{"formula": "C1 N1 Ti2", "sg": "R-3m, rhombohedral", "case": "point defect V(C)⁰, 28 atoms per supercell, pure elements as reference", "xc": "GGA-PBEsol", "formation energy [eV]": 0.80}